the reaction Ir(cyclo[CCHCHCHCH])(C2H4)2* → Ir(C2H4)2* + cyclo[CCHCHCHCH]* on Ir(111) by harmonic transition-state theory on r2SCAN+rVV10//rev-vdW-DF2 (remark: the same calculation in rev-vdW-DF2 missed its lab check on barriers; an adsorbate's ring lies on the surface, and has nearly left its metal; the saddle has no imaginary mode on a rigid slab; the saddle is mainly another motion than the bond's breaking) → log10(kf/s⁻¹) at 200 °C 4.7, log10(kf/s⁻¹) at 300 °C 6.3, log10(kf/s⁻¹) at 400 °C 7.4
gaseous FeBr, name: iron monobromide by binary-encounter-Bethe (BEB) theory on G0W0 levels//ωB97X-D3(BJ) (remark: not checked against measurements; a ground state's spin is unsure) → Maxwellian-averaged ionization rate coefficient at an electron temperature of 2 eV 5.6e-16 m³/s, Maxwellian-averaged ionization rate coefficient at an electron temperature of 3 eV 3.5e-15 m³/s, Maxwellian-averaged ionization rate coefficient at an electron temperature of 5 eV 1.8e-14 m³/s, Maxwellian-averaged ionization rate coefficient at an electron temperature of 10 eV 7.5e-14 m³/s